Simulation summary

| Compound | Symmetry | Case | Theory | Remark | Result |
|---|---|---|---|---|---|
| Si(110) slab with H atoms on the remaining surface sites | - | band of the Si-H stretch of SiH bonded to three Si (2 modes per cell) beside the reacting site before the step AsH3(g) → AsH2* + H* (at two bonded surface atoms (bare Si and bare Si)), simulation cell of 1.3 nm² | PBEsol | not checked against measurements; rough, from few k-points | per-cell infrared absorption intensity summed over x and y in the surface plane 160 km/mol |
| In-Ga-Zn oxide (amorphous, 2:1:3 metal atomic ratio) | - | O atom (bonded to 1 Ga and 4 Zn; 2.95 Å from the defect) at an O vacancy (charge +2; the missing O was bonded to 1 In, 1 Ga and 2 Zn; nearest metals Zn at 2.1 Å, Zn at 2.3 Å, In at 2.4 Å, Ga at 2.4 Å and Zn at 3.3 Å) | r2SCAN | not checked against measurements; a learned potential made the glass; without the cell's charged background, about 0.2 eV higher per unit of positive charge; with the core hole its sign may differ | initial-state ΔBE(O 1s) vs. the O mean in the defect-free film 0.19 eV; initial-state oxygen 1s core-electron binding energy minus that of the same atom without the defect 0.34 eV |
| CHCN adsorbate on Al/Cu-terminated η2-CuAl(001) slab (axes b < c < a) | - | - | rev-vdW-DF2 | this method missed its lab check | ΔEf (vs. CH4(g), NH3(g), H2(g)) 2.61 eV |
| bare TiO2 anatase (101) surface | - | surface O atom (bonded to 2 Ti, and to Al of the adsorbate; level with the adsorbate-free surface's top heavy atom) beside intact adsorbed AlMe2(OiPr), adsorbate coverage of 0.86 per nm² | r2SCAN on r2SCAN+rVV10 geometries | - | initial-state Bader charge of O (no core hole) -1.31 e; Bader charge on O in the core-hole state, including the charge of the hole -0.82 e |
| substitutional Y replacing Hf at the monoclinic HfO2 (011) twin boundary | - | q = -1, boundary area per solute 1.13 nm² | r2SCAN | not checked against measurements; no finite-size charge correction; the two grains differ in potential | minimum segregation energy over all sites, relative to a substitutional site in bulk HfO2 (negative if bound) -0.93 eV |
| bare Co(0001) | - | band of the symmetric Co-Mo stretch of Mo bonded to three Cl, five Co and O (mixed with the motion of the slab's own bonds; one mode per cell) at the reacting site after the step MoOCl4 → MoOCl3* + Cl*, 0.8 nm² cell | PBEsol | the product may have lower forms | average interatomic distance in the bonds that stretch 2.185 angstrom |
| InAl3As4 | P-43m | Sn_As, ordered phase of the alloy | DD-RSH-CAM | this method missed its lab check | highest stable charge q 1 e; lowest charge state that is stable -1 e |
| InGaZnO4 | P2/m | H_i-V_In complex, cation-ordered structure, In site coordinated by 6 O, average distance 2.19 Å, total magnetic moment 1 μB for q = -1 and 0 μB for q = -2 | HSE06 + one-dimensional multiphonon theory | from an extrapolated curve; near or past the s-wave limit, so it only shows fast capture; such values missed their lab check badly, and real capture can be far faster | direct multiphonon hole capture cross-section at 300 K, charge state -2 2.4e-13 cm²; direct multiphonon hole capture cross-section at 150 K, charge state -2 4.5e-13 cm²; direct multiphonon hole capture cross-section at 450 K, charge state -2 1.6e-13 cm²; direct multiphonon rate coefficient for hole capture at T = 300 K into the defect with initial charge q = -2 2e-06 cm³/s; local Arrhenius activation energy of the cross-section for capturing a hole at charge -2, near 300 K -0.02 eV |
| tetragonal polymorph of HfO2 (P42/nmc) with 9.38% of its cation sites taken by Al and 9.38% by V | - | zero stress, one Hf26Al3V3O64 special quasirandom structure (SQS) | HSE06 | not checked against measurements; the tetragonal cell is distorted, and is tetragonal only on average | mean electronic dielectric constant 4.43 |
| intact Si-Si bond near the interface of SiO2 atop strain-relaxed Si0.75Ge0.25(001) | - | 0.7 Å into the Si0.75Ge0.25 from interface 2, at a site bonded to 1 O + 3 Si, Fermi level at the VBM of Si0.75Ge0.25 | HSE06 | one site in one model; not checked against measurements | energy to form charge state 0 from the neutral as-built site 0.00 eV |
| substitutional Ge on an Hf site near the amorphous HfO2/amorphous SiO2 interface | - | 0.1 Å into the amorphous HfO2 from interface 2, at a site bonded to 7 O, Fermi level at the VBM of amorphous HfO2, against Ge and hcp Hf | HSE06 | one site in one model; not converged with the cell's size; a hybrid's energy for a metal is a doubtful reference; not checked against measurements | ΔHf (q = +1) 6.44 eV |
| ferroelectric t-PbTiO3(001) (space group P4mm) between O-terminated IrO2(110) electrodes in short circuit | - | 11 cation planes thick, ending in PbO, rutile IrO2 strained to fit the film, single domain | PBEsol on r2SCAN+rVV10 geometries | the same calculation in r2SCAN+rVV10 missed its lab check; an electrode reconstructed; an interface reacted; includes any change in the interface's bonding | electron barrier change ΔΦn upon polarization switching (away from the electrode minus toward it) 0.34 eV |
| quartz (SiO2) | P3221 | H_i-F_O complex, spin magnetic moments of 1 and 0 μB in charge states -1 and -2, respectively | DD-r2SCAN + one-dimensional multiphonon theory with HSE06 coupling | it has rearranged away from the named sites; one charge is never the lowest (negative U); the pair isn't bound at some charges; one vibration describes it poorly; the repulsion is overstated; such values missed their lab check badly, and real capture can be far faster | direct MPE electron capture cross section at 300 K (initial charge -1) 1.3e-18 cm² |
| the gas-phase protolysis RuCl4 + CH3CH(CH3)OH → Ru(CH3CH(CH3)O)Cl3 + HCl | - | - | transition-state theory with Eckart tunneling on PW6B95-D3(BJ)//ωB97X-D3(BJ) | the same calculation in ωB97M-V missed its lab check on rates; a ground state's spin is unsure | log10 rate constant (cm3 molecule-1 s-1, 100 °C, high-P limit) -16.6; log10 rate constant (cm3 molecule-1 s-1, 200 °C, high-P limit) -16.2; log10 rate constant (cm3 molecule-1 s-1, 300 °C, high-P limit) -16.0; log10 rate constant (cm3 molecule-1 s-1, 400 °C, high-P limit) -15.7 |
| O vacancy with added F near the SiO2/Si(001) interface (model 3) | - | d_int = 1.8 Å (in a-SiO2, from interface #1) | HSE06 | one site in one model; its depth differs with its charge; not checked against measurements | F binding energy (positive if bound) relative to interstitial F 5.2 Å into amorphous SiO2, Fermi level at the CBM of Si 0.70 eV |
| initially bare 4H-SiC(11-20) after adsorption of 7.5 S per nm² | - | removal of one surface atom as CS2(g), cell area 1.07 nm² | RPBE//r2SCAN+rVV10 | not checked against measurements; an upper bound | minimum removal energy over the sites sampled, any ligands coming from the surface 2.73 eV |
| Ta | Im-3m | P bound to a monovacancy, P at a site neighboring 14 Ta | r2SCAN | - | P vibrational energy ħω (lowest of three modes, frozen host lattice) 18 meV; intermediate ħω of the three localized P modes in a rigid host lattice 18 meV; highest of the three localised-mode energies of phosphorus (frozen host) 18 meV |
| Aurivillius-phase SrBi2Ta2O9 | Cmc21 | Hf_Sr | DD-RSH-CAM | a further charge may be stable | highest stable charge q 2 e; lowest charge state that is stable 0.00 e |
| reaction intermediate of NiCl2 + In(CH3)3 → Ni(CH3)Cl + In(CH3)2Cl (ligand exchange, gas phase) | - | 2S + 1 = 3, old and new bonds coexisting | ωB97X-D3(BJ) | - | Ni-Cl internuclear distance for the bond broken in going from reactants to products 2.24 angstrom; bond order (Mayer) of the Ni–Cl bond broken on going from reactants to products 0.71; In-C internuclear distance for the bond broken in going from reactants to products 2.50 angstrom; bond order (Mayer) of the In–C bond broken on going from reactants to products 0.30; d(Ni–C) for the bond formed by the reaction 2.03 angstrom; MBO of the Ni–C bond that forms in the reaction 0.79 |
| defect-free fcc Ir | - | tensile test along the (331) normal at 0 K with fixed in-plane lattice parameters and no shear, slip prevented by using the smallest cell, tension taken as positive | RPBE | - | normal stress at 18% strain 41.8 GPa; normal stress at 18.75% strain 41.7 GPa; normal stress at 19.5% strain 41.5 GPa; normal stress at 21% strain 41.1 GPa; normal stress at 24% strain 40.2 GPa; normal stress at 27% strain 39.3 GPa |
| In-Ga-Zn oxide (amorphous, 3:2:1 metal atomic ratio) | - | metal with a share of the trapped electrons at an O vacancy holding one H (charge -1; with two electrons trapped on metals) | HSE06 on r2SCAN geometries | such values missed their lab check, which had only other elements; a learned potential made the glass; most sites may ionize in a larger cell; some sites include a lasting rearrangement of the glass; most sites are probably less stable than at charge +1 | average of abs(C_Q) for indium-115 over the 3 sites where it is bound to 4 O and 1 H 305 MHz; average absolute ¹¹⁵In quadrupole coupling constant C_Q for the 10 sites where In is bonded to 5 O 183 MHz |
| uncovered (111) face of rhodium | - | band of the Al-Cl stretch of Cl bonded to Al and Rh (one mode per cell) at the reacting site after the step AlCl3 → AlCl2* + Cl*, simulation cell of 1.0 nm² | rev-vdW-DF2 | not checked against measurements; the product may have lower forms | infrared intensity I⊥ (per cell, field perpendicular to the surface plane) 6.5 km/mol |
| W-substituted Zn2SnO4 (P4122) (6.25% Sn-site substitution, [W] = 7.7×10²⁰ cm⁻³) | - | neutral dopants arranged periodically, fixed undoped r2SCAN cell, without spin-orbit interaction | LAK on r2SCAN geometries | not checked against measurements; dopant states pin the Fermi level, so the carrier count is an estimate | electron–dopant scattering potential (rms matrix element × cell volume) for states 0.63 Å⁻¹ apart and 1.11 eV from the band edge 41 eV Å³ |
| monoclinic ZrO2(010) slab contacted on both sides by TiN(001), with a surplus of 5.5 O atoms nm⁻² | - | Zr atom (bonded to 6 O at 2.03 to 2.31 Å and 1 F at 2.14 Å; bonded to the added F; 3.3 Å into the monoclinic ZrO2(010) from the electrode's outer plane) at F on O's site (2.0 Å into the monoclinic ZrO2(010) from the electrode's outer plane) in a stack | r2SCAN | one small model of the interface | ground-state atoms-in-molecules (AIM) charge on Zr 2.71 e; increase in electron population on the core-hole atom from states within about 1 eV of the Fermi energy 0.62 |